Computed values

monoclinic HfO2 in P21/c, Si on Hf's site next to Ti on Hf's site, in its lowest form at each charge
functional: DFT-HSE06
remark: the supercell may bias an open shell's anisotropy; its two charges lie on unlike sites or axes; it may have changed its form; not checked against measurements
transition level above the valence band top at -2% biaxial strain in the (001) plane (0/-1): 4.014 eV

reaction Ru(CH2CHCHCH2)(PhEt)(g) + 8 N2O(g) → Ru(s) + PhEt(g) + 4 CO2(g) + 3 H2(g) + 8 N2(g), PhEt: ethylbenzene
functional: rev-vdW-DF2
remark: this method missed its lab check, putting depositions too far uphill
electronic reaction energy: -19.26 eV
reaction free energy with each gas at 1 bar (200 °C): -24.86 eV
reaction free energy with each gas at 1 bar (300 °C): -25.85 eV
reaction free energy with each gas at 1 bar (400 °C): -26.86 eV

hexagonal GeO2, substitutional N impurity at the O site paired with a substitutional P impurity at the Ge site, charge 0, C1 symmetry, local vibrational mode: the 6th highest of 7, in a phonon gap
functional: DFT-r2SCAN
remark: its lab check passed, but had no case like this
harmonic wavenumber: 414 cm-1
harmonic wavenumber (¹⁵N in place of ¹⁴N at the defect's N): 412 cm-1

otherwise unpassivated Al0.5Ga0.5N(10-10) surface, reaction CH3* + H* → CH4(g) (recombinative desorption) at two bonded surface atoms (Ga-CH3 and N-H), 1.27 nm² surface cell
functional: rev-vdW-DF2//r2SCAN+rVV10
remark: not checked against measurements; one random arrangement of the alloy
reaction energy (to the separated products): 1.47 eV
reaction energy (to the adsorbed products, before desorption): 1.27 eV
desorption energy of the gaseous product: 0.21 eV

amorphous In-Ga-Zn oxide (In:Ga:Zn = 2:1:2), Ga atom (bonded to 5 O at 1.91 to 2.00 Å), defect-free, quenched sample 7
functional: r2SCAN with semicore states
remark: such values missed their lab check; a learned potential made the glass
quadrupole coupling C_Q of ⁷¹Ga: 18.3 MHz

β-Si3N4(0001) with NH2 and NH coverages of 6.0 and 6.0 nm⁻², band of the wag of NH2 bonded to Hf and Si (the lower in wavenumber of 2 such; one mode per cell) at the reacting site after the step N-HfCl2(NH2)* + NH3 → N-HfCl(NH2)2* + HCl (earlier: HfCl4 binds at N-H and loses Cl as HCl, then NH3 replaces the grafted group's Cl with NH2, releasing HCl), cell area 1.5 nm²
functional: rev-vdW-DF2
remark: not checked against measurements; the product may have lower forms
infrared intensity (per cell, field normal to the surface): 86 km/mol

rhombohedral LaAlO3 in R-3c, substitutional Mg impurity at the Al site paired with interstitial H, lowest-energy configuration for each charge state
functional: DFT-HSE06
remark: rough, as the host's stress is far from linear; not checked against measurements
lowest principal value of the elastic dipole (positive if it expands the crystal) (charge 0): 6.6 eV
middle principal value of the elastic dipole (positive if it expands the crystal) (charge 0): 12.8 eV
highest principal value of the elastic dipole (positive if it expands the crystal) (charge 0): 18.3 eV

amorphous Al2O3 on amorphous SiO2, Al atom (bonded to 3 O at 1.79 to 1.89 Å and 1 Al at 2.73 Å; 1.5 Å from the defect's centre; 2.1 Å into the amorphous Al2O3 from the interface) at an O vacancy (charge 0; 2.6 Å into the amorphous Al2O3 from the interface) in a stack
functional: HSE06 ΔSCF
remark: atoms' shifts narrowly missed their lab check; one small model of the interface; the frozen core made Al's shifts 12% off in test molecules
core-level Al 2p binding-energy shift (relative to the mean line inside the amorphous Al2O3 without the defect): -0.92 eV

wurtzite GaN in P63mc, Fe on Ga's site next to O on N's site, charge +1, spin 5/2, about Cs symmetry, nucleus: Ga with 4 N at 1.94 to 1.95 Å, 3.2 Å from the atom with the most spin
functional: PBEsol on HSE06 geometries
remark: the isotropic part lacks core polarization
isotropic ⁶⁹Ga hyperfine coupling a: 9.10 MHz
axial ⁶⁹Ga hyperfine coupling b (A∥ = a + 2b): 1.70 MHz

amorphous Ga2O3, O atom (bonded to 3 Ga at 1.86 to 1.87 Å), defect-free, quenched sample 5
functional: r2SCAN with semicore states
remark: such values missed their lab check; a learned potential made the glass
quadrupole coupling C_Q of ¹⁷O: 5.67 MHz

SiF/Ir(100), surface cell area 1.19 nm²
functional: r2SCAN+rVV10//rev-vdW-DF2
mean formation energy per adsorbate (0.8 per nm², against HF(g), SiH4(g) and H2(g)): -4.55 eV
mean formation energy per adsorbate (5.0 per nm², against HF(g), SiH4(g) and H2(g)): -4.66 eV
mean formation energy per adsorbate (7.6 per nm², against HF(g), SiH4(g) and H2(g)): -4.51 eV
mean formation energy per adsorbate (8.4 per nm², against HF(g), SiH4(g) and H2(g)): -4.35 eV
mean formation energy per adsorbate (10.1 per nm², against HF(g), SiH4(g) and H2(g)): -4.08 eV
mean formation energy per adsorbate (10.9 per nm², against HF(g), SiH4(g) and H2(g)): -3.89 eV

reaction SiH3CH3* → CH3* + SiH3* on Ni/Si-terminated NiSi(111) precovered with 1.9 Me-amd per nm², 1.54 nm² cell, Me-amd: N,N'-dimethylacetamidinate
functional: r2SCAN+rVV10//rev-vdW-DF2
remark: the same calculation in rev-vdW-DF2 missed its lab check on clean surfaces' barriers; the barrier may be too high, as the path starts above the reactants' lowest state; the layer rearranges into a higher form than its reference, and a lower one may exist; the search may have missed a lower arrangement of the layer; the clean surface was searched harder than the layer; only an estimate, as no saddle converged; the clean surface's cell may differ in width; it binds differently on the clean surface
energy of the transition state less that on the clean surface, both relative to the gas: 0.48 eV

TiO2(101) (anatase, clean surface), Si atom (bonded to 3 H and N; one of 3 alike) of intact adsorbed trisilylamine, surface concentration Γ = 0.86 nm⁻²
functional: HSE06 ΔSCF on r2SCAN+rVV10 geometries
remark: not checked against measurements; at best metastable, as a reacted form is lower
core-level Si 2p3/2 binding-energy shift (relative to Si bonded to 3 H and N in gaseous SiH3(NSi2H6)): -0.24 eV

Sn–N bond breaking by HF2⁻(aq) in the Sn(OH)3-NHSn(OH)3 cluster model of an oxidized Sn nitride surface, microsolvated by 3 extra waters, 1 mol/L etchant, metal binds the entering ligand first
functional: LC-ωPBE-D3(BJ)/SMD//B3LYP-D4
remark: this method missed its lab check; includes the metal's uptake of water; the metal may hold too few waters; forms with a further bridge, which can be much lower, were left out
Gibbs energy of the product complex relative to the separated reactants (25 °C): -169.5 kJ/mol

HCOOH* dissociation to COOH* + H* at the (111) surface of platinum
functional: harmonic transition-state theory on optB88-vdW//rev-vdW-DF2
remark: the same calculation in rev-vdW-DF2 missed its lab check on barriers
log10 of the forward rate constant in s⁻¹ (200 °C): 6.2
log10 of the forward rate constant in s⁻¹ (300 °C): 7.4
log10 of the forward rate constant in s⁻¹ (400 °C): 8.2
log10 of the backward rate constant in s⁻¹ (300 °C, per site at unit coverages): 4.0
log10 of the reaction probability per collision from the gas (300 °C): -3.6

antipolar orthorhombic (Pbca) Hf0.25Zr0.75O2 doped with 6.25 cat.% Gd, charge-compensated by oxygen vacancies on 1.56% of the O sites, fully relaxed Zr23Hf7Gd2O63 supercell, one special quasi-random structure
functional: DFT-r2SCAN
remark: not checked against measurements
shortest edge of the pseudocubic cell: 5.057 Å
middle edge of the pseudocubic cell: 5.122 Å
longest edge of the pseudocubic cell: 5.278 Å